Simulation summary

Calculations on the (11-1) face of Mg3PtO8B2 (C2/m) (O termination above 2 O) with DFT (r2SCAN) yield an E_surf of 1.21 J m-2.

Calculations on the (10-10) face of GaNiZr (P-62m) (GaNiZr termination above Ga and, on the other side, Ga termination above Ni) with DFT (r2SCAN) yield an average surface formation energy of 2.15 J m-2 and a mean direction-averaged surface stress (tensile positive) of 1.8 N/m.